Computed values

1. MnFePtGa (space group F-43m, #216): MACE-MPA-0 (machine-learned potential) modulus of rigidity (Hill average) 54.78 GPa, VRH Young's modulus 148.0 GPa, elastic stiffness constant C11 191.3 GPa, elastic stiffness constant C12 152.4 GPa, elastic stiffness constant C44 106.2 GPa, Poisson's ratio (Voigt–Reuss–Hill average) 0.351